trigonal indium gallium selenide (InGaSe2) (#156), neutral v_Ga center (site 2 of 2), 32-atom cell; HSE06 (remark: doubtful); net μ_spin per cell 0.500 μB; maximum atom-resolved spin moment 0.043 μB
monoclinic Ga3Al3P4As2 (#8), neutral Ga_As center (site 2 of 2), 36-atom cell; optB88-vdW (remark: doubtful: the moment doesn't fit the electron count, so bands are partly filled on this k-mesh); net μ_spin per cell 0.820 μB; maximum atom-resolved spin moment 0.139 μB
orthorhombic cobalt(III) phosphate (#62), Ir_Co center, 1 in 8; r2SCAN (remark: not the ground state); net μ_spin per cell 28 μB; maximum atom-resolved spin moment 3.007 μB
trigonal Sc2H2ClBr3 (#156), S_Br center (site 3 of 3), 1 in 12; DSH (remark: doubtful); net μ_spin per cell 1 μB; maximum atom-resolved spin moment 0.400 μB
YCu2BiO2Se2 (P4mm), Zr substituting for Y, 1 in 4; r2SCAN+D3(BJ) (remark: doubtful: the moment doesn't fit the electron count, so bands are partly filled on this k-mesh); net μ_spin per cell 0.815 μB; maximum atom-resolved spin moment 0.301 μB
Cd4Al6O12S (I-43m), neutral Al vacancy, 46-atom cell; r2SCAN+D4; net μ_spin per cell 3 μB; maximum atom-resolved spin moment 0.602 μB
wurtzite-stannite Cu2CdSiS4, Se_Cu center, 1 in 8; PBEsol; net μ_spin per cell 0.926 μB; maximum atom-resolved spin moment 0.201 μB
hexagonal barium nickelate (#186), Ru_Ni center, 1 in 6; PBEsol+U; net μ_spin per cell 3.999 μB; maximum atom-resolved spin moment 1.585 μB